Task: estimate the r²SCAN+rVV10 result for the Y2BiO2(103)/WC(10-10) interface.
Answer: work of separation 1.65 J/m^2, closest atomic contact across the interface 1.48 Å and Φ(Y2BiO2) − Φ(WC) -1.65 eV